Computed values

At the r2SCAN+rVV10 level, the reaction Si-O + HCl → Si-Cl + H-O of one molecule with one Si-O bond in FSG (SiOF) with 7 at.% F (modeled as Si₃₆F₈O₆₈) (at one 1.59 Å bond picked as typical, with the attacked Si bonded to 1 F and 3 O, and the leaving O to 2 Si at an angle of 153° to the bond) (remark: the glass is a bond-switching model; rough, as the saddle's unstable mode wasn't resolved; the attacked bond doesn't fully break) shows a zero-point correction to the transition-state energy (relative to the free gas and the empty glass) of 0.11 eV.
At the r2SCAN+rVV10 level, the reaction O-H* + InCp → O-In* + CpH (InCp = (cyclopentadienyl)indium) on amorphous Al₂O₃ surface bearing 7.2 OH groups per nm² (in-plane cell area 1.11 nm²) (remark: one patch of a glass that a learned potential made; the slab has a lower form) shows a zero-point correction to the transition-state energy (relative to the separated reactants) of -0.12 eV.
According to r2SCAN+rVV10, the etch step (*N)2SnF2 + HCl(g) → (*N)SnClF2 + *NH (HCl breaking the Sn-N back bond; once the site has reacted with 1 HF; Sn in place of the reacting Si atom; the site also has a dative bond to *NH2) on NH₂/NH-terminated β-Si₃N₄(0001) (6.0 NH₂/nm², 6.0 NH/nm²) (A_cell = 1.50 nm²) has a zero-point correction to the transition-state energy (relative to the separated reactants) of 0.03 eV and a zero-point correction to the reaction energy (from the separated reactants to the product) of 0.12 eV.
According to r2SCAN+rVV10, the reaction Si-O + H2 → Si-H + H-O of one molecule with one Si-O bond in BPSG dielectric containing three boron and two phosphorus atoms per 14 silicon atoms (represented by Si₂₈B₆P₄O₇₅) (for one 1.61 Å Si–O bond chosen for its low-energy transition state, attacked Si coordinated by 4 O, leaving O by 2 Si, Si–O–Si angle 149°) (remark: the glass is a bond-switching model; other bonds change too) has a zero-point correction to the transition-state energy (relative to the free gas and the empty glass) of 0.20 eV.
At the r2SCAN+rVV10 level, the reaction Si-Si + H2 → Si-H + H-Si of one molecule with one Si-Si bond in amorphous hydrogenated silicon carbide (a-SiC:H) containing 42 at.% hydrogen (Si₄₀C₄₄H₆₀ model) (one 2.4 Å bond screened for low saddle-point energy, nearest neighbours 3 C plus 1 Si for the attacked Si and 3 C plus 1 Si for the leaving Si, whose remaining bonds lie 96°, 101° and 118° from this one) (remark: the glass is a bond-switching model; other bonds change too; the highest of 2 saddles) shows a zero-point correction to the transition-state energy (relative to the free gas and the empty glass) of 0.10 eV.
According to r2SCAN+rVV10, the reaction Si-O + H2O → Si-OH + H-O of one molecule with one Si-O bond in La₂Si₂O₇ with an amorphous structure (for cleavage of an individual 1.61 Å Si–O bond chosen for a low-lying transition state, target Si bearing 4 O, departing O shared by 1 Si and 2 La at 115° and 144° to that bond) (remark: a learned potential made the glass; other bonds change too; the highest of 2 saddles; the attacked bond doesn't fully break) has a zero-point correction to the transition-state energy (relative to the free gas and the empty glass) of 0.07 eV.
According to r2SCAN+rVV10, the reaction NH3(g) → NH2* + H* (dissociative adsorption) at neighbouring atoms of two dimers in one row (bare Ge and bare Ge) on 2×1-reconstructed clean Si(001) (in-plane supercell area 2.36 nm²) has a zero-point correction to the transition-state energy (relative to the separated reactants) of -0.06 eV.
According to r2SCAN+rVV10, the reaction Ta-O + HF → Ta-F + H-O of one molecule with one Ta-O bond in Ta₂O₅ with an amorphous structure (scission of a representative 1.84 Å bond, with 6 O around the attacked tantalum and 2 Ta subtending 145° at the leaving oxygen) (remark: a learned potential made the glass; other bonds change too; the attacked bond doesn't fully break; a higher saddle may lie on the way) has a zero-point correction to the transition-state energy (relative to the free gas and the empty glass) of 0.04 eV.
At the r2SCAN+rVV10 level, the reaction Si-O + H2 → Si-H + H-O of one molecule with one Si-O bond in amorphous SiOCN with 11% H (modelled as Si40O40N18C10H14) (at one 1.67 Å bond picked for a low transition state, with the attacked Si bonded to 3 O and 1 C, and the leaving O to 2 Si at an angle of 158° to the bond) (remark: the glass is a bond-switching model; other bonds change too; the highest of 2 saddles; rough, as the saddle's unstable mode wasn't resolved) shows a zero-point correction to the transition-state energy (relative to the free gas and the empty glass) of 0.23 eV.
According to r2SCAN+rVV10, the reaction Si-N + NH3 → Si-NH2 + H-N of one molecule with one Si-N bond in Si₂N₂O with an amorphous structure (one site picked for a low product, d(Si–N) = 1.87 Å, CN(attacked Si) = 1 O + 3 N, CN(leaving N) = 3 Si, ∠Si–N–Si = 89° and 153° to this bond) (remark: a learned potential made the glass; the highest of 2 saddles) has a zero-point correction to the transition-state energy (relative to the free gas and the empty glass) of 0.05 eV.
According to r2SCAN+rVV10, the reaction PH3(g) → PH2* + H* (dissociative adsorption) at the two atoms of one dimer (bare Si and bare Si) on clean Si(001)-(2×1) with one subsurface Ga atom just below the reaction site (in-plane supercell area 2.36 nm²) has a zero-point correction to the transition-state energy (relative to the separated reactants) of 0.00 eV and a zero-point correction to the reaction energy (from the separated reactants to the product) of 0.06 eV.
At the r2SCAN+rVV10 level, the reaction MoF6 → MoF5* + F* (dissociative adsorption) on pristine Mo(110) surface (in-plane supercell area 1.12 nm²) (remark: a structure isn't fully relaxed; other bonds change too; the saddle covers only a later part of the step) shows a zero-point correction to the transition-state energy (relative to the separated reactants) of -0.02 eV.